When a pair made of a Nb-for-W substitution and an O-for-Se substitution (Nb_W–O_Se) in 2H-tungsten(IV) selenide (2H polytype, at the measured lattice, charge -1, atom: W with 1 O at 2.06 Å and 5 Se at 2.52 to 2.54 Å, 2.1 Å from the defect) is calculated with HSE06 ΔSCF on r2SCAN geometries (remark: such values missed their lab check, which had only other elements), the binding-energy shift of the W 4f photoemission peak from its position in the defect-free material is -0.16 eV.